r2SCAN meta-GGA run on Pd4BiP (Cm) (remark: doubtful: the cell and its end members may not have kept one structure) finished: energy of mixing from Pd2P and Pd2Bi in the Cmc21 structure = 7.931 meV/atom